Calculated properties

alpha-stannous oxide, complex formed by interstitial H and F substituting for O, charge 0, atom: F with 2 Sn at 2.15 Å and 2 O at 2.78 Å, part of the defect
functional: HSE06 ΔSCF on r2SCAN geometries
remark: such values missed their lab check, which had only other elements
F 1s binding energy minus that of fluorine substituting for oxygen in charge state +1: -0.90 eV

Si-rich a-SiN:H with 13 at.% H (Si$_{52}$N$_{56}$H$_{16}$ model), reaction Si-H + NH3 → Si-NH2 + H2 of one molecule with one Si-H bond, at one 1.49 Å bond picked for a low product, with the attacked Si bonded to 1 H, 2 N and 1 Si, and the leaving H to 1 Si, in the product
functional: r2SCAN+rVV10
remark: the glass is a bond-switching model
Bader atomic charge Q of the attacked silicon centre: 2.47 e
net atomic charge of the molecule's N from Bader analysis: -1.61 e

bare TiN (100) substrate, N atom (in C4H10N; bonded to 2 C, and to Ti of the surface) of the adsorbed product of the step SiH2(NEt2)2 → SiH2(NEt2)* + NEt2*, coverage 0.86 per nm²
functional: PBEsol ΔSCF on r2SCAN+rVV10 geometries
remark: its lab check passed, but had no case like this; the program warned about the relaxation's electronic state; the product may have lower forms; the hole is probably overscreened in this small cell
N 1s binding energy (referenced to the Fermi level, calibrated to one measured line): 397.91 eV
N 1s relative binding energy (substrate line set to zero): 0.48 eV

net reaction Ir(CH$_2$CHCH$_2$)$_3$ (gas) + 3 HCHO (gas) ⟶ Ir (solid) + 3 CH$_2$CCH$_2$ (gas) + 3 CO (gas) + 9/2 H$_2$ (gas)
functional: CCSD(T) with measured sublimation enthalpies
298 K reaction enthalpy: 3.50 eV

AlTiN$_2$ [No. 141], migration of the P interstitial, at rest P takes a site of N and pushes that atom out, in the fastest direction, within the (001) plane, under 1 bar of P2, as if the solution stayed dilute and no compound formed
functional: r2SCAN + harmonic transition-state theory
remark: not checked against measurements; the small cell strains the interstitial, raising its energy; the small cell strains the saddle, raising its energy; one saddle of the network is mostly a move of host atoms, with an assumed prefactor
log10 permeability in atoms/(m·s) at 100 °C: -102.0
log10 permeability in atoms/(m·s) at 400 °C: -48.7
log10 permeability in atoms/(m·s) at 800 °C: -24.0

bare Rh(111) slab, O atom (bonded to H and Si, and to Rh of the surface) of intact adsorbed SiMe3(OH), coverage 1.01 per nm²
functional: r2SCAN+rVV10
oxygen–hydrogen bond length: 0.97 Å
oxygen–silicon bond length: 1.70 Å
O–Rh(surf) bond length: 2.21 Å
z coordinate relative to the highest non-hydrogen atom of the slab without adsorbate: 2.3 Å

a 6-atom Re cluster on monolayer MoSe2, lowest form found, unreacted with the surface
functional: GGA-PBEsol
remark: the same calculation in r2SCAN+rVV10 missed its lab check; rests on an intact structure that is metastable against reacting with the surface
energy gain per atom on clustering of isolated adatoms (positive if clustering is favourable): 3.61 eV
energy required to detach a single atom from the cluster onto the bare surface as an isolated adatom: 5.26 eV
splitting energy into 4-atom + 2-atom adsorbed clusters: 6.40 eV
splitting energy into 3-atom + 3-atom adsorbed clusters: 6.60 eV

aluminum nitride, Ta substituting for Al, net spin 0 μB at charge +2 and 1 μB at charge +1
functional: DD-r2SCAN
remark: such values missed their lab check
Franck–Condon relaxation energy in charge state +2 after a vertical transition from charge state +1: 0.90 eV
mean number of phonons emitted (Huang–Rhys factor) on relaxing in charge state +2 from the charge +1 geometry: 19
ħΩ (charge +2, +2/+1 configuration coordinate): 41 meV
Franck–Condon relaxation energy in charge state +1 after a vertical transition from charge state +2: 0.86 eV
mean number of phonons emitted (Huang–Rhys factor) on relaxing in charge state +1 from the charge +2 geometry: 19
ħΩ (charge +1, +2/+1 configuration coordinate): 38 meV

In-Ga-O in the amorphous phase (In:Ga at. ratio 1:1), Ga atom (bonded to 5 O; 3.22 Å from the defect) at an O vacancy (charge +2; the missing O was bonded to 2 In and 1 Ga; nearest metals In at 2.1 Å, In at 2.7 Å, Ga at 3.0 Å, Ga at 3.0 Å and Ga at 3.2 Å)
functional: HSE06 on r2SCAN geometries
remark: such values missed their lab check; a learned potential made the glass; includes a lasting rearrangement of the glass
⁷¹Ga C_Q: -13.4 MHz

SiClI$_3$ + HI → SiI$_4$ + HCl (gas-phase protonolysis)
functional: ωB97X-D3(BJ)
length of the first reactant's silicon–chlorine bond undergoing reaction: 2.03 Å
Si-Cl Mayer BO (reacting bond, reactant 1): 1.24
Si partial charge in the first reactant (Hirshfeld scheme): 0.20 e
length of the reacting H–I bond in the second reactant: 1.61 Å
Mayer bond order (MBO) of the reactive H–I bond in the second reactant: 0.99

bare MgO (100) substrate, surface Mg atom (bonded to 5 O, and to F of the adsorbate; level with the adsorbate-free surface's top heavy atom) beside intact adsorbed XeF2, coverage 0.71 per nm²
functional: PBEsol ΔSCF on r2SCAN+rVV10 geometries
remark: its lab check passed, but had no case like this; its calibration, in a metal, may not carry over; at best metastable, as a reacted form is lower
Mg 2p3/2 core ionization energy (relative to the vacuum level of the surface with no adsorbate, calibrated using one experimental peak): 53.55 eV

amorphous In-Ga-Zn oxide (In:Ga:Zn = 2:2:1), O atom (bonded to 3 In; 3.62 Å from the defect) at interstitial H (charge -1; as a hydroxyl; nearest metals In at 2.6 Å, Ga at 2.7 Å, In at 2.8 Å, Ga at 2.8 Å and In at 2.8 Å)
functional: r²SCAN
remark: such values missed their lab check; a learned potential made the glass; metals trap two of the electrons, and in HSE06 such forms are almost never as stable as charge +1; includes a lasting rearrangement of the glass
¹⁷O C_Q: 5.25 MHz
asymmetry parameter η of the electric field gradient tensor: 0.18

splitting in aqueous solution, by the F⁻ anion with the NH$_4$⁺ cation, of the Si–N bond in the Si(OH)F$_2$-NHSiH$_3$ cluster used to model silicon nitride, 3 further explicit waters, etchant at 1 mol/L, its parts already together, associative path
functional: ωB97M-V/C-PCM//B3LYP-D4
remark: this method missed its lab check; in ωB97M-V/SMD it lies below a neighboring minimum, so is no barrier from that side
Gibbs free energy of TS3 (H transfer) relative to the separated reactants at 25 °C: 10.5 kJ/mol

vacancy-compensated Nd-doped Pca2₁ ZrO$_2$, Nd on 6.25% of cation sites and vacancies on 1.56% of O sites, (111) film at +2% biaxial strain, one quasi-random Zr30Nd2O63 cell
functional: r2SCAN+rVV10
volume per cation: 35.20 Å³
mean polar displacement of the anions from their fluorite sites: 0.245 Å
half the trace of the in-plane stress tensor (tensile positive): 5.7 GPa

Ni(acac)2 adsorbed on Al-terminated Ni2Al3(10-11), acac: acetylacetonate
functional: r2SCAN+rVV10//rev-vdW-DF2
remark: the same calculation in rev-vdW-DF2 missed its lab check on binding energies
harmonic free energy of adsorption at 10 Pa and 200 °C: -4.26 eV
harmonic free energy of adsorption at 10 Pa and 300 °C: -3.95 eV
harmonic free energy of adsorption at 10 Pa and 400 °C: -3.64 eV

the aqueous oxidation of the Si-Si bond of SiH(SiH3)2-SiH3 (a cluster model of silicon) by HO2⁻, no further explicit waters, etchant at 1 mol/L, multistep oxidation
functional: DLPNO-CCSD(T)/CBS//B3LYP-D4 plus ωB97M-V/SMD solvation
remark: this method missed its lab check; with so few waters the barrier may be far off
Gibbs energy of activation at 25 °C taken as the largest increase from the reactants or any preceding minimum: 25.5 kJ/mol
base-10 logarithm of the per-bond Eyring rate in s⁻¹ at 25 °C and an etchant concentration of 1 mol L⁻¹: 8.3

polar orthorhombic (Pca21) HfO2 with Sc on 12.5% of the cation sites and compensating vacancies on 3.12% of the O sites, clamped to the polar phase's (111) plane at -2% biaxial strain, in its own lowest orientation, one quasi-random Hf28Sc4O62 cell
functional: LDA
remark: not checked against measurements
minimum pseudocubic lattice parameter: 4.965 Å
pseudocubic lattice parameter b$_{pc}$, with a$_{pc}$ ≤ b$_{pc}$ ≤ c$_{pc}$: 4.989 Å
long-axis lattice parameter of the pseudocubic cell: 5.107 Å

the reaction Me-amd* + O* → CH3NC(CH3)NCH2* + OH* on Cu(111), Me-amd: N,N'-dimethylacetamidinate
functional: optB88-vdW//rev-vdW-DF2
remark: the same calculation in rev-vdW-DF2 missed its lab check
transition-state energy relative to the separately adsorbed reactants: 0.91 eV

Si(100)-(2×1), with one H on each dimer atom, then modified (H replaced by Br: 6.8 per nm²), recoil ejection of SiBr from the surface, kick along the outward normal to the group SiBr as a whole, which has 3 Si-Si bonds to the surface and whose Si lies 2.10 Å below the highest atom, 1.18 nm² cell at 0 K, one trajectory after a recoil of 16.44 eV
functional: r2SCAN molecular dynamics
net rise of the SiBr over the first 82.05 fs: 3.58 Å
net rise of the SiBr over the first 96.02 fs: 4.07 Å
net rise of the SiBr over the first 110.94 fs: 4.58 Å
net rise of the SiBr over the first 123.7 fs: 5.02 Å
net rise of the SiBr over the first 139.19 fs: 5.54 Å

H interstitial near the interfaces of a ZrO$_2$/SiO$_2$/Si(001) gate stack, 0.4 Å into the amorphous ZrO2 from interface 2, the first interface of SiO2 with ZrO2, bonded to 1 O at charge +1, bonded to 2 Zr at charge -1
functional: HSE06
remark: one site in one model; includes a wider rearrangement of the stack; its depth differs with its charge; this method missed its lab check
+1/-1 trap level above the silicon valence band edge: 0.66 eV
(+1/-1) charge transition level below the CBM of Si: 0.46 eV
+1/-1 CTL referenced to the VBM of amorphous SiO$_2$: 4.13 eV
separation between the amorphous SiO$_2$ conduction-band edge and the +1/-1 trap level, E$_C$ − E$_t$: 3.34 eV
+1/-1 CTL referenced to the VBM of amorphous ZrO$_2$: 3.76 eV
separation between the amorphous ZrO$_2$ conduction-band edge and the +1/-1 trap level, E$_C$ − E$_t$: 1.30 eV

amorphous In-Ga oxide (In:Ga = 2:1), O atom (neighbours Ga at 1.88 Å (which has 5 O), In at 2.03 Å (4 O), In at 2.28 Å (6 O), In at 2.31 Å (6 O); 3.87 Å from the defect) at an O vacancy (charge +2; the missing O was bonded to 2 In and 1 Ga; nearest metals Ga at 2.0 Å, In at 2.0 Å, In at 2.5 Å, In at 3.4 Å and In at 3.4 Å)
functional: r2SCAN ΔSCF
remark: not checked against measurements; a learned potential made the glass; without the cell's charged background, about 0.2 eV higher per unit of positive charge
O 1s core-level shift (CLS) from the mean O binding energy in the pristine film: 0.55 eV

adsorbate-free Ag(111) surface, ordered monolayer of the amine C10H6F17N (R-NH2 → RNH2*, R = 1H,1H,2H,2H-perfluorodecyl), 2.78 molecules per nm², 1 per cell
functional: r2SCAN+rVV10 on rev-vdW-DF2 geometries
remark: this kind of calculation missed its lab check; such changes were mostly too negative
ΔWF upon coating: -0.94 eV

hydroxylated α-Al$_2$O$_3$(1$\bar{1}$02) with terminal and bridging OH densities of 4.1 and 4.1 nm⁻², band of the O-H stretch of weakly hydrogen-bonded OH bonded to Al (one mode per cell) at the reacting site after the step O-H* + HfCl4 → O-HfCl3* + HCl, 1.2 nm² cell
functional: GGA-PBEsol
remark: such values missed their lab check in r2SCAN+rVV10; the product may have lower forms
ν̃_harm: 3685 1/cm

AlGa$_7$As$_8$ [No. 216], Rh substituting for Al, an ordered alloy
functional: HSE06
remark: a lower state may be missing
ZPL of the conduction-band-to-defect transition (initial charge state +1): 0.98 eV

the Si adatom on Si-terminated C11b WSi2(112), top atoms shifted to the lowest form found in the cut's own cell
functional: r²SCAN
remark: not checked against measurements; this form of the face wouldn't be stable in equilibrium; may not be converged with the cell's size
ΔE$_f$^eff vs. stoichiometric bulk at 300 °C: 0.08 eV

AlIn$_3$As$_4$ [No. 215], Pb substituting for In, an ordered alloy, in the growth that favours it most, with chemical potentials relative to the elements of -0.17 eV for Pb and -0.72 eV for In
functional: r2SCAN+rVV10 with HSE06 band edges
remark: not checked against measurements
formation energy at the VBM for charge state +1: -0.04 eV
formation energy with the Fermi level at midgap: 0.48 eV

Co substituting for Al at the coincidence interface of Al-terminated θ-CuAl2(001) with Ti(0001), one solute atom per 1.08 nm², matched at 3:15 surface cells, rotated by 15°, Ti strained by 0.1% and -3.6%
functional: RPBE
remark: the same calculation in r2SCAN missed its lab check; an idealized interface, with no sites tried inside the Ti; the partner has distorted; may depend strongly on the coverage; the interface was relaxed in a higher electronic state; the conductor would break within itself first; the fracture surfaces are metastable
free-surface minus interface segregation energy per solute atom (Rice-Wang, negative = embrittling), with the solute on the Ti fracture surface: 0.69 eV

O diffusion along the coincidence interface of Mo(110) with Si-terminated 3C-SiC(111), matched at 6:5 surface cells, rotated by 19.5°, SiC strained by 2.3% and 0.2%
functional: r²SCAN
remark: this method missed its lab check; an idealized interface
relative stability of substitutional O (energy above the lowest-energy O state there): 0.59 eV
interstitial O energy relative to the most stable O site there: 0.00 eV

BAs (F-43m) with 3.12% of the As atoms replaced by Si (1.1×10²¹ cm⁻³), periodic array of neutral dopants, at the undoped r2SCAN lattice, no spin-orbit coupling
functional: r²SCAN
remark: not checked against measurements
rms hole–impurity matrix element times supercell volume at momentum transfer 0.66 Å⁻¹, 0.48 eV from the band edge: 42 eV Å³

12.5 cat.% Y-doped HfO$_2$ in the m-phase (P21/c) with 3.12% of its O sites vacant for charge balance and the dopants progressively filling adjoining cation layers perpendicular to the b direction of the ferroelectric cell, stress-free, Hf28Y4O62 cell
functional: r²SCAN
remark: not checked against measurements
relative energy with respect to the ferroelectric Pca2_1 phase: -26.9 meV per formula unit

cubic SrTiO$_3$ (Pm-3m) containing 2.1×10²¹ cm⁻³ substitutional W on Ti sites (12.5% site fraction), periodic array of neutral dopants, at the undoped r2SCAN lattice, no spin-orbit coupling
functional: HSE06 on r2SCAN geometries
remark: this method missed its lab check
calculated band gap change of the undoped host at the same electron concentration in a jellium background: 0.256 eV
electron optical effective mass (undoped host, same electron concentration, jellium background): 0.761 m_0
Drude plasma frequency of the pristine host with the same electron concentration and a uniform compensating background: 2.76 eV

Ag at the Mo(110)/TaN(0001) coincidence interface with Ta-terminated WC-type TaN, one solute atom per 1.05 nm², matched at 15:14 surface cells, rotated by 0.4°, TaN strained by 1.4% and -0.7%
functional: RPBE
remark: the same calculation in r2SCAN missed its lab check; an idealized interface, with no sites tried inside the TaN
free-surface minus interface segregation energy per solute atom (Rice-Wang, negative = embrittling), with the solute on the Mo fracture surface: -1.62 eV